[LDA] VTeSe, two-dimensional structure, two layers, turned 180°, Se over a hollow: net moment = 0.2 μB per atom
[r²SCAN+rVV10] chromium diselenide, two-dimensional structure: net moment = 0.8 μB per atom
[PBE] antiperovskite ZnCCo3: net moment = 0.2 μB per atom
[PBE] RuCoNi in P3m1: net moment = 0.7 μB per atom
[PBE] Fe4MnPtPd2 in Pmmm, 1 + 1 superlattice: net moment = 1.9 μB per atom
[PBEsol] ZrAlFe4 in Pmma, 2 + 2 superlattice: net moment = 1.0 μB per atom
[PBE] TmFe2Ge2 in I4/mmm: net moment = 0.7 μB per atom
[PBEsol] Ce2TeI2, two-dimensional structure: net moment = 0.5 μB per atom
[r²SCAN] TiCrN2 in P4/mmm, 1 + 1 superlattice: net moment = 0.6 μB per atom
[r²SCAN] FeCoB2 in Pmn21: net moment = 0.3 μB per atom
[revTPSS] Fe4Co in I4/m: net moment = 2.3 μB per atom
[PBEsol] Fe2SbSe in P-6m2: net moment = 0.6 μB per atom
[vdW-DF-C09] CrPCl, two-dimensional structure, two layers, turned 180°, P over Cr: net moment = 0.7 μB per atom